Simulation summary

compound, symmetry, system, theory, remark, result
WC, P-6m2, "migration of the P interstitial, at rest P takes a site of C and pushes that atom out, in the slowest direction, along [001]", PBEsol + harmonic transition-state theory on rescaled r2SCAN geometries and vibrations, "not checked against measurements; the small cell strains the interstitial, raising its energy; the small cell strains the saddle, raising its energy; the barrier within one plane is at rougher settings; one saddle of the network is mostly a move of host atoms, with an assumed prefactor; one hop wasn't confirmed by a DFT saddle, so a barrier may be higher; most of the impurity would be trapped at vacancies, so a measured diffusivity would be lower", "log10 diffusivity (m²/s, T = 100 °C) -69.7; log10 diffusivity (m²/s, T = 400 °C) -41.6; log10 diffusivity (m²/s, T = 800 °C) -28.6; diffusion E_a (local Arrhenius slope, 400 °C) 4.66 eV; log10 of the diffusion pre-exponential factor D_0 (m²/s) at 400 °C -6.8"
TaN, P-6m2, "migration of the P interstitial, at rest P takes a site of N and pushes that atom out, in the slowest direction, along [001]", r2SCAN + harmonic transition-state theory, "not checked against measurements; the small cell strains the interstitial, raising its energy; the small cell strains the saddle, raising its energy; a lower path may have been missed; most of the impurity would be trapped at vacancies, so a measured diffusivity would be lower", "log10 diffusivity (m²/s, T = 100 °C) -83.2; log10 diffusivity (m²/s, T = 400 °C) -48.8; log10 diffusivity (m²/s, T = 800 °C) -32.9; diffusion E_a (local Arrhenius slope, 400 °C) 5.71 eV; log10 of the diffusion pre-exponential factor D_0 (m²/s) at 400 °C -6.1"
TiSi2, Fddd, "Ar migration by the interstitial mechanism, at rest Ar takes a site of Si and pushes that atom out, with a the shortest axis and c the longest, in the fastest direction, along [001]", RPBE + harmonic transition-state theory on rescaled r2SCAN geometries and vibrations, "not checked against measurements; the small cell strains the interstitial, raising its energy; the small cell strains the saddle, raising its energy; one saddle of the network is mostly a move of host atoms, with an assumed prefactor; an unconverged hop may be higher; a lower path may have been missed; most of the impurity would be trapped at vacancies, so a measured diffusivity would be lower", "log10 diffusivity (m²/s, T = 100 °C) -19.0; log10 diffusivity (m²/s, T = 400 °C) -13.9; log10 diffusivity (m²/s, T = 800 °C) -11.5; diffusion E_a (local Arrhenius slope, 400 °C) 0.85 eV; log10 of the diffusion pre-exponential factor D_0 (m²/s) at 400 °C -7.5"
one nitrogen atom introduced into the amorphous Ta50Si20N30 structure, -, "mean over cells, no tunneling", RPBE + harmonic transition-state theory on rescaled r2SCAN geometries and vibrations, "not checked against measurements; the glass itself settled at a site, which makes this unsure; exchange with the host's own atoms wasn't searched, and may be easier; for H in metallic glasses such barriers are mostly above the measured ones; a learned potential made the glass; may be off by several orders of magnitude", base-10 logarithm of the diffusivity in m²/s at 25 °C -41.4; base-10 logarithm of the diffusivity in m²/s at 100 °C -34.4; base-10 logarithm of the diffusivity in m²/s at 400 °C -21.9